Calculated properties

When a surface Hf atom (bonded to 6 O, and to O of the adsorbate; 2.0 Å below the adsorbate-free surface's top heavy atom) beside intact adsorbed Mo(CO)6 on hydroxylated (-111) facet of m-HfO2 bearing 2.3 terminal and 2.3 bridging OH groups plus 2.3 adsorbed H2O per nm² (coverage 0.76 per nm²) is calculated with PBEsol ΔSCF on r²SCAN+rVV10 geometries (remark: its lab check passed, but had no case like this; less sure for a transition metal in a compound), the Hf 4f7/2 binding energy shift relative to the substrate peak is 0.30 eV.